{"compound": "gas-phase dissociative electron attachment e⁻ + Ga(NHMe)3 → Ga(NHMe)2⁻ + NHMe", "method": "CCSD(T)//ωB97X-D3(BJ)", "remark": "not checked against measurements", "0 K thermochemical limit for the reaction [eV]": 2.02}
{"compound": "monoclinic HfO2", "space_group": "P21/c", "system": "Lu on Hf's site next to interstitial Cu, charge -1, spin 1/2, about C1 symmetry, nucleus: Hf with 7 O at 2.03 to 2.28 Å, 4.31 Å from the atom with the most spin", "method": "r²SCAN on HSE06 geometries", "remark": "hardly checked against measurements for such a metal; this charge is never the stable one; the orbital term is left out, and may be large; the isotropic part lacks core polarization", "Hf-177 isotropic HFCC [MHz]": 40.6, "axial part (A∥ − A_iso)/2 of the ¹⁷⁷Hf hyperfine tensor [MHz]": 1.07}
{"compound": "gaseous Mo(NtBu)Cl", "system": "name: (tert-butylimido)chloromolybdenum", "method": "binary-encounter-Bethe (BEB) theory on G0W0 levels//ωB97X-D3(BJ)", "remark": "not checked against measurements", "peak electron-impact TICS [Å²]": 22.9, "E(σ_max) for electron-impact ionization [eV]": 71}
{"compound": "(0001)-oriented SiC (4H polytype) with one OH bonded to each uppermost silicon atom", "system": "band of the Si-O stretch of OH bonded to Hf and Si (2 modes per cell) at the reacting site after the step O-H* + HfCl4 → O-HfCl3* + HCl, 1.0 nm² per periodic cell", "method": "GGA-PBEsol", "remark": "not checked against measurements; an idealized termination; the product may have lower forms", "infrared intensity per cell for polarization perpendicular to the surface [km/mol]": 22}
{"compound": "alpha-quartz SiO₂", "space_group": "P3₂21", "system": "Na interstitial defect next to an Al dopant on a Si site, charge -1, spin 1/2, about C1 symmetry, nucleus: O with 2 Si at 1.59 to 1.71 Å, 1.71 Å from the atom with the most spin", "method": "r²SCAN on HSE06 geometries", "remark": "this charge is never the stable one; in a test radical the isotropic part was over 25% off the all-electron value", "isotropic ¹⁷O hyperfine constant A_iso [MHz]": -151, "anisotropic ¹⁷O hyperfine coupling constant b (A∥ = a + 2b) [MHz]": -14.9}
{"compound": "aq. ClO⁻ oxidation of Si(SiH₃)₃-SiH₃ (Si-Si bond, Si cluster model)", "system": "3 extra explicit H2O, [etchant] = 1 M, multistep oxidation pathway", "method": "ωB97M-V/SMD//B3LYP-D4", "remark": "this method missed its lab check", "ΔGRC relative to isolated reactants (T = 25 °C) [kJ mol⁻¹]": 39.4, "relative Gibbs energy of the intermediate (bond unbroken, 25 °C, separated reactants = 0) [kJ mol⁻¹]": 40.9, "Gibbs energy of the second transition state relative to the separated reactants (Si-O forms, Si-Si breaks and O-Cl breaks, 25 °C) [kJ/mol]": 53.7, "relative free energy of the product complex (PC) at 25 °C, with the sum of the isolated reactants set to zero [kJ mol⁻¹]": -436.2}
{"compound": "amorphous gallium-zinc oxide (2:1 Ga:Zn)", "system": "Ga atom (bonded to 4 O; 3.96 Å from the defect) at interstitial H (charge -1; as H on metal; nearest metals Ga at 1.6 Å, Zn at 1.9 Å, Ga at 3.0 Å, Ga at 3.3 Å and Ga at 3.6 Å)", "method": "HSE06 on r²SCAN geometries", "remark": "such values missed their lab check; a learned potential made the glass; usually not the lowest form at this charge; includes a lasting rearrangement of the glass", "gallium-71 quadrupolar coupling C_Q [MHz]": 12.0}
{"compound": "the reaction SiH2Cl2* → SiHCl2* + H* on Si-terminated TaSi2(10-12) precovered with 7.9 CH3 per nm²", "system": "1.53 nm² cell", "method": "rev-vdW-DF2", "remark": "not checked against measurements; the surface itself rearranges; an adsorbed state may be short-lived; it may split as it lands; the layer rearranges into a higher form than its reference, and a lower one may exist; the layer has a lower arrangement that the search missed", "energy change of the surface reaction, each species adsorbed on its own [eV]": -0.51}
{"compound": "the reaction MoO2(acac)2(g) + 6 SiH4(g) → Mo(s) + 2 CH2CCHCCH(g) + 6 SiO(g) + 15 H2(g)", "system": "acac: acetylacetonate", "method": "r²SCAN+rVV10//rev-vdW-DF2", "remark": "this method missed its lab check, putting depositions too far uphill", "ΔE_rxn (electronic) [eV]": 19.42, "Gibbs reaction energy at 200 °C, all gases at 1 bar each [eV]": 7.40, "Gibbs reaction energy at 300 °C, all gases at 1 bar each [eV]": 5.22, "Gibbs reaction energy at 400 °C, all gases at 1 bar each [eV]": 3.02}
{"compound": "2D SnSiS₂ (SnS prototype), top Si+S, bottom Sn+S", "system": "diagonal-displacement phase, variable-cell relaxed", "method": "GGA-PBEsol", "remark": "not checked against measurements; the gap closes away from the polar form, so it's sensitive to the k-mesh", "relative energy (polar phase set to zero) [meV per 4-atom cell]": 63.71}
{"compound": "amorphous InGaZnO4 with 6.9 OH per nm²", "system": "band of the bend of OH bonded to Ga (the higher in wavenumber of 2 such; one mode per cell) at the reacting site before the step O-ZrCl3* + H2O → O-ZrCl2(OH)* + HCl (earlier: ZrCl4 binds at O-H and loses Cl as HCl), 1.2 nm² cell", "method": "r²SCAN+rVV10", "remark": "not checked against measurements; one small patch, and a learned potential made the glass; other bonds also changed, which the equation doesn't show", "infrared intensity per cell for polarization perpendicular to the surface [km/mol]": 5.2}
{"compound": "H transfer from adsorbed CH₃OH to the Si/Ti-terminated C54-TiSi₂(131) surface (unit cell with a < b < c) to give CH₃O* and H*", "method": "harmonic transition-state theory on optB88-vdW//rev-vdW-DF2", "remark": "the same calculation in rev-vdW-DF2 missed its lab check on barriers", "log10 of the forward rate constant in s⁻¹ at 200 °C": 10.0, "log10 of the forward rate constant in s⁻¹ at 300 °C": 10.6, "log10 of the forward rate constant in s⁻¹ at 400 °C": 10.9, "common logarithm of the rate constant of the back reaction in s⁻¹ per site, at 300 °C and unit coverages": 2.1, "log10 of the probability of reaction per surface impingement from the gas at 300 °C": 0.0}
{"compound": "the reaction SiIOCH3* → SiOCH3* + I* on Si-terminated HfSi(210) (axes b < c < a)", "method": "harmonic transition-state theory on rev-vdW-DF2", "remark": "this method missed its lab check on barriers", "log10 of the forward rate constant in s⁻¹ at 200 °C": 11.6, "log10 of the forward rate constant in s⁻¹ at 300 °C": 11.8, "log10 of the forward rate constant in s⁻¹ at 400 °C": 12.0, "common logarithm of the rate constant of the back reaction in s⁻¹ per site, at 300 °C and unit coverages": 11.7}
{"compound": "NbSi₂ (niobium silicide)", "space_group": "P6₂22", "system": "Zn diffusing by the vacancy mechanism, occupying the Si lattice site, associated with a missing Si atom", "method": "RPBE on r²SCAN geometries", "remark": "not checked against measurements; activation energies built on it missed their lab check", "diffusion barrier along [001] [eV]": 0.77, "upper bound on the 3D migration barrier [eV]": 0.82, "energy of the highest solute–vacancy exchange transition state above the lowest-energy solute–vacancy pair [eV]": 0.72}
{"compound": "the reaction C2H2* → CHC* + H* on Ru/Si-terminated CsCl-type RuSi(110) precovered with 14.4 Si per nm²", "system": "0.97 nm² cell", "method": "rev-vdW-DF2", "remark": "this method missed its lab check on clean surfaces' barriers; an adsorbed state may be short-lived; the surface itself rearranges; the barrier may be too high, as the path starts above the reactants' lowest state; the barrier may be too low, as DFT didn't follow the whole path", "Ea of the reverse step, with the products adsorbed apart as the reference [eV]": 1.08}
{"compound": "Zr", "space_group": "P6₃/mmc", "system": "migration of the Be interstitial", "method": "r²SCAN", "magnetic moment of Be at the transition state [μB]": 0, "defect relaxation volume in the saddle-point configuration [Å^3]": 9.6, "minimum Be-Zr distance at the transition state [angstrom]": 2.41}
{"compound": "m-ZrO₂", "system": "N dopant on an O site next to a Cl dopant on an O site, charge +3, spin 1/2, on the O site with 3 Zr at a mean 2.09 Å and the O site with 3 Zr at a mean 2.09 Å, about C1 symmetry, nucleus: Zr with 7 O at 2.07 to 2.29 Å, 3.02 Å from the atom with the most spin", "method": "r²SCAN on HSE06 geometries", "remark": "the isotropic part is numerically unsure by about 3 MHz; the isotropic part lacks core polarization; in a test radical the isotropic part was over 25% off the all-electron value", "⁹¹Zr isotropic hyperfine coupling constant [MHz]": -10.8}
{"compound": "hydroxyl-covered (0001) face of alpha-Al₂O₃ with 15.3 bridged OH groups/nm²", "system": "band of the symmetric Mo-Cl stretch of Cl bonded to Mo (mixed with the motion of the slab's own bonds; one mode per cell) at the reacting site before the step O-MoCl4* + H2O → O-MoCl3(OH)* + HCl (earlier: MoCl5 binds at O-H and loses Cl as HCl), 1.4 nm² per periodic cell", "method": "rev-vdW-DF2", "remark": "not checked against measurements; less sure, as it couples to atoms that were held", "infrared intensity per cell for polarization perpendicular to the surface [km/mol]": 20}
{"compound": "DEA fragmentation e⁻ + Mo(allyl)(CO)₂ → Mo(CO)₂⁻ + allyl in the gas phase", "method": "CCSD(T)//ωB97X-D3(BJ)", "remark": "not checked against measurements; some of this molecule's thresholds have a large triples correction; a ground state's spin is unsure", "0 K thermochemical limit for the reaction [eV]": 1.62}
{"compound": "RuAl(110) at a terrace F density of 1.0 per nm²", "system": "etch step *RuF4 + *F → RuF5(g) (the Ru is an adatom, and takes F from the terrace), 1.00 nm² slab cell", "method": "RPBE//r²SCAN+rVV10", "remark": "not checked against measurements; its electronic state is in doubt; r2SCAN+rVV10's magnetism here may be an artefact; the open-shell product is less sure", "overall reaction energy to the desorbed products [eV]": 4.45, "product desorption energy from the most stable adsorption geometry found [eV]": 3.64}
{"compound": "gaseous CHFBr2", "system": "name: dibromofluoromethane", "method": "G0W0@ωB97X-D3(BJ)//ωB97X-D3(BJ)", "ionisation energy of occupied level 7, counted from the highest, degenerate levels grouped [eV]": 17.5, "ionisation energy of occupied level 8, counted from the highest, degenerate levels grouped [eV]": 18.9}
{"compound": "Sn→Ir substitution (Sn in place of Ir) at the Σ3 (111)[11̄0] symmetric tilt GB in CsCl-structure IrAl", "system": "solute at the Ir site with the most free volume, 1 atom per 0.62 nm²", "method": "r²SCAN", "remark": "not checked against measurements", "segregation energy relative to a substitutional site in bulk IrAl (negative = favorable segregation) [eV]": -3.19}
{"compound": "TaBr adsorbate on Al-terminated Al₃Ta(110) bearing 2.9 I atoms nm⁻²", "system": "slab cell with a surface area of 1.4 nm²", "method": "r²SCAN+rVV10//rev-vdW-DF2", "remark": "the same calculation in rev-vdW-DF2 missed its lab check on clean surfaces; an adsorbed state may be short-lived", "formation energy relative to Ta(s), HBr(g) and H₂(g) [eV]": -0.82, "ΔE_ads relative to the clean surface (positive = weaker adsorption) [eV]": -0.48}
{"compound": "adsorbed CH₂C(CH₂)NH₂ on Al-terminated NiAl(100)", "method": "rev-vdW-DF2", "remark": "this method missed its lab check", "E_f [CH₄(g)/NH₃(g)/H₂(g) reference] [eV]": 1.37}
{"compound": "SiH4 adsorbed on Si-terminated PtSi(011) (axes b < a < c) precovered with 4.4 PF3 per nm²", "system": "slab cell with a surface area of 1.58 nm²", "method": "optB88-vdW//rev-vdW-DF2", "remark": "the same calculation in rev-vdW-DF2 missed its lab check on clean surfaces; the layer rearranges into a lower form than its reference; the search may have missed a lower arrangement of the layer", "adsorption energy, with more negative values meaning stronger binding [eV]": -0.33, "ΔE_ads relative to the clean surface (positive = weaker adsorption) [eV]": -0.05}
{"compound": "ZrO₂ in the tetragonal P42/nmc structure with Ga replacing 6.25% of the cations, charge-balanced by vacancies on 1.56% of the O sites", "system": "Zr₃₀Ga₂O₆₃ SQS supercell, one configuration, matched to the polar phase's (111) plane at +3% biaxial strain, own lowest-energy orientation", "method": "HSE06 on r²SCAN+rVV10 geometries", "remark": "the same calculation in r2SCAN+rVV10 missed its lab check; the polar phase is strongly distorted; the tetragonal cell is distorted, and is tetragonal only on average", "relative energy (polar Pca2_1 film = 0) [meV per formula unit]": -3.2}
{"compound": "Si(111)-2×2 with adatoms plus rest atoms, clean", "system": "C atom (in CH3In; bonded to 3 H and In) of reacted InMe3 (split into CH3In (on Si) and 2 × CH3 (on Si)), areal coverage of 0.65 per square nanometer", "method": "HSE06 ΔSCF on r²SCAN+rVV10 geometries", "remark": "its lab check passed, but had no case like this; the real surface's full reconstruction is left out; other products may be lower", "C 1s core ionization energy (relative to the vacuum level of the surface with no adsorbate, calibrated using one experimental peak) [eV]": 288.11}
{"compound": "gas-phase conversion of Ti(NH₂)₃F to Ti(NH₂)₄ via protonolysis by NH₃ with release of HF", "method": "ωB97X-D3(BJ)", "Δ‡S at 298 K and 1 bar (singlet PES, referenced to separated reactants) [J/(mol K)]": -153.6, "ΔZPE‡ (singlet, relative to separated reactants) [kJ mol⁻¹]": 0.1}
{"compound": "amorphous In-Ga-Zn-O (In:Ga:Zn = 3:2:1)", "system": "In atom (with a share of the trapped electrons; neighbours O at 2.10, 2.16, 2.25 and 2.35 Å; nearest metal In at 2.94 Å; 1.9 Å from the defect) at an O vacancy with one H 2.4 Å away (charge -1; as H on metal; the missing O was bonded to 1 In, 1 Ga and 2 Zn; the metals nearest to the vacant site are In at 1.7 Å, In at 1.9 Å, Ga at 2.5 Å, In at 2.5 Å and In at 3.4 Å)", "method": "r²SCAN", "remark": "a learned potential made the glass; it may ionize in a larger cell; metals trap two of the electrons, and in HSE06 such forms are almost never as stable as charge +1", "change in atomic-sphere s occupancy Δns (same atom, with the defect minus without)": 0.12}
{"compound": "amorphous indium-zinc oxide (2:1 In:Zn)", "system": "O atom (bonded to 3 In; 3.09 Å from the defect) at interstitial H (charge -1; as H on metal; nearest metals In at 1.8 Å, In at 1.9 Å, Zn at 2.6 Å, In at 3.2 Å and Zn at 3.5 Å)", "method": "LAK on r²SCAN geometries", "remark": "such values missed their lab check; a learned potential made the glass; usually not the lowest form at this charge", "¹⁷O quadrupolar coupling constant C_Q [MHz]": 4.75}
{"compound": "elementary step NH₂(ads) + O(ads) → NH(ads) + OH(ads) on the Si-terminated (110) surface of Mo₅Si₃", "method": "optB88-vdW//rev-vdW-DF2", "remark": "the same calculation in rev-vdW-DF2 missed its lab check", "activation barrier from reactants adsorbed at infinite separation [eV]": 1.93}
{"compound": "reaction CuI* → Cu* + I* on Al-terminated θ-CuAl₂(001) precovered with 15.7 Al per nm²", "system": "slab cell with a surface area of 1.46 nm²", "method": "optB88-vdW//rev-vdW-DF2", "remark": "the same calculation in rev-vdW-DF2 missed its lab check on clean surfaces' barriers; the surface itself rearranges; it may split as it lands", "transition-state energy relative to the adsorbed reactant [eV]": 0.01}